First-principles data

| Formula | Case | Theory | Remark | Initial-state part of the Ga 2p3/2 shift (relative to Ga bonded to 3 C in gaseous GaMe3, after adding the adsorbate-free surface's work function) [eV] |
|---|---|---|---|---|
| fully NH-covered TiN(111), with NH on the N sites that continue the bulk lattice | Ga atom (in C2H6Ga; bonded to 2 C, and to 2 N of the surface) of the adsorbed product of the step N-H* + GaMe3 → N-GaMe2* + CH4, coverage 1.08 × 10¹⁴ cm⁻² | r2SCAN ΔSCF on r2SCAN+rVV10 geometries | not checked against measurements; an idealized termination; the product may have lower forms | -1.37 |